Computed values

According to r2SCAN+rVV10, Cu2S (space group P43212) has an enthalpy of formation of -0.2 eV per atom. Experimentally, Cu2S (phase not stated) has a formation enthalpy of -0.267 eV/atom (298 K).

According to DFT-r2SCAN, tetragonal Ti₅CuSb₂ (space group I4/mcm) has an enthalpy of formation of -0.4 eV per atom.

At the DFT-r2SCAN level, monoclinic La₃Ge₂Si₂ (space group C2/m) shows an enthalpy of formation of -0.9 eV per atom.

At the r2SCAN+U level, monoclinic BaCrTeO₆ (space group C2) shows an enthalpy of formation of -2.1 eV per atom.

At the r2SCAN+rVV10 level, tetragonal Ga₄Bi₃As (space group I4̄2m) shows an enthalpy of formation of -0.1 eV per atom.

According to DFT-r2SCAN, triclinic In₁₇GaAl₆O₃₆ (space group P1) has an enthalpy of formation of -2.2 eV per atom.

According to DFT-r2SCAN, Pa15SnN16 (space group Im-3m) has an enthalpy of formation of -1.6 eV per atom.

At the HSE06+D3 level, orthorhombic Ca₅In₂Sb₆ (space group Pbam) shows an enthalpy of formation of -0.9 eV per atom.

According to r2SCAN+rVV10, Al2S3 (space group R-3c) has an enthalpy of formation of -1.2 eV per atom. As measured, Al2S3 (P61) has a formation enthalpy of -172.9 kcal/mol (298 K, combustion microbomb calorimetry).

According to r2SCAN+rVV10, hexagonal Ni₂SbSe₂ (space group P6₃/mmc) has an enthalpy of formation of -0.3 eV per atom.

At the DFT-r2SCAN level, Y2Zn7Al (space group P-4m2) shows an enthalpy of formation of -0.4 eV per atom.

At the HSEsol level, triclinic Cd₃Zn₈SnTe₁₂ (space group P1) shows an enthalpy of formation of -0.5 eV per atom.

According to r2SCANh, LaIrO4 (space group P21/c) has an enthalpy of formation of -2.0 eV per atom.

At the DFT-r2SCAN level, trigonal ZrGa₂Al₂C₄ (space group P3̄m1) shows an enthalpy of formation of -0.1 eV per atom.

At the DFT-r2SCAN level, orthorhombic Nb₅Pt₃ (space group Cmmm) shows an enthalpy of formation of -0.5 eV per atom.

At the DFT-r2SCAN level, tetragonal Mo₂Si (space group I4/mcm) shows an enthalpy of formation of -0.3 eV per atom.

At the r2SCAN+rVV10 level, monoclinic Cu₂CdGeSe₃S (space group Cm) shows an enthalpy of formation of -0.4 eV per atom.

According to DFT-r2SCAN, tetragonal La₁₆Pd₁₅GeSb₃₂ (space group I4̄2m) has an enthalpy of formation of -1.0 eV per atom.

At the r2SCAN+rVV10 level, monoclinic NiBi₂ (space group C2/m) shows an enthalpy of formation of 0.0 eV per atom.

At the DFT-r2SCAN level, gupeiite (Fe₃Si) shows an enthalpy of formation of -0.2 eV per atom. Experimentally, it has a formation enthalpy of -93.72 kJ/mol, or -0.2428 eV/atom.

According to r2SCAN+rVV10, monoclinic Ca₂CdAs₂ (space group Cm) has an enthalpy of formation of -1.1 eV per atom.

According to DFT-r2SCAN, monoclinic GaRuO₄ (space group P2₁/c) has an enthalpy of formation of -1.5 eV per atom.

According to r2SCAN+rVV10, cubic ZrIn₃₁Sb₃₂ (space group P4̄3m) has an enthalpy of formation of -0.2 eV per atom.

According to DFT-HSE06, double perovskite Sr₂DyTaO₆ has an enthalpy of formation of -3.3 eV per atom.